Calculated properties

According to DFT-r2SCAN, tetragonal lutetium copper arsenide LuCuAs2 (100) in P4/nmm, No. 129 (9.5-Å-thick slab) has an electronic density of states near the Fermi level (within about 0.2 eV) of 0.322 states/eV per atom.
At the DFT-r2SCAN level, tetragonal vanadium gallium silicide V4GaSi in P4/mmm, No. 123 (remark: doubtful: two programs disagree under PBEsol) shows an extinction coefficient at 589 nm of 3.081.